Computed values

We ran PBEsol on a neutral Fe-on-Y antisite in LaY2Fe9 (space group R-3m) (36-atom cell, from the pure elements) and found that its formation enthalpy is 1.17 eV.
We ran BEEF-vdW on a neutral O vacancy (site 3 of 4) in LaTi2AlO6 (space group Pmc21) (40-atom cell, from the pure elements) (remark: doubtful: it includes the strain energy of another functional's geometry) and found that its formation enthalpy is 6.02 eV.
When a neutral Al vacancy (11-fold site) in ScFeAl5 (space group P4/mmm) (28-atom cell, from the pure elements) is calculated with rSCAN (remark: doubtful: it includes the strain energy of another functional's geometry), the formation enthalpy is 2.59 eV.
When neutral antisite Hf on the Zn sublattice in Zn4WHf (space group #216) (24-atom cell, from the pure elements) is calculated with PBEsol, the formation enthalpy is 1.18 eV.
We ran PET-OMAD-S (machine-learned potential) on neutral antisite S on the Sn sublattice in SnPb3S4 (space group #2) (32-atom cell, from the pure elements) and found that its formation enthalpy is 1.80 eV.
We ran r2SCAN on a neutral Nb monovacancy (site 3 of 6) in SnPtNb14 (space group #65) (32-atom cell, from the pure elements) and found that its formation enthalpy is 3.82 eV.
When a neutral C interstitial in Ag2In (space group Pnma) (24-atom cell, Ag-rich) is calculated with BEEF-vdW (remark: doubtful: it includes the strain energy of another functional's geometry), the formation enthalpy is 3.90 eV.
We ran r2SCAN+SOC on neutral interstitial C in IrRh3Ge4 (space group #6) (32-atom cell, from the pure elements) (remark: doubtful: it includes the strain energy of another functional's geometry) and found that its formation enthalpy is 2.00 eV.
When a neutral Cr-on-Hf antisite in HfCrAl6 (space group P4/mmm) (32-atom cell, from the pure elements) is calculated with MS-PBEl (remark: doubtful: it includes the strain energy of another functional's geometry), the formation enthalpy is 1.57 eV.
We ran PET-OMat-S (machine-learned potential) on neutral interstitial H in ZnNi2Y3 (space group #123) (24-atom cell, from the pure elements) and found that its formation enthalpy is -0.45 eV.
We ran r2SCAN on a neutral Au monovacancy (next to 4 Au and 2 Sn) in SnAu8Ca2 (space group #2) (33-atom cell, from the pure elements) (remark: doubtful: it includes the strain energy of another functional's geometry) and found that its formation enthalpy is 0.95 eV.
We ran r2SCAN on a neutral N monovacancy (site 3 of 7) in Al2InSc4N7 (space group #8) (42-atom cell, from the pure elements) and found that its formation enthalpy is 4.37 eV.